DFT results

[GGA-PBEsol] LuSb2O4Cl in P4/mmm, P substituting for O, 1 in 16: M_tot per cell = 1 Bohr magnetons, max. atomic spin moment ms = 0.395 Bohr magnetons